DFT results

Y2Co4SiGeAs2 (space group Amm2); PBEsol; N(E) within ~0.4 eV of E_F 0.663 states/eV per atom; spin polarization ratio near the Fermi energy 15.34 %; G_Hill 73.24 GPa; Hill Young's modulus E_H 187.1 GPa; Γ-point frequency of the computational cell's topmost phonon branch 392.6 cm^-1; largest atomic spin magnetic moment 0.519 μ_B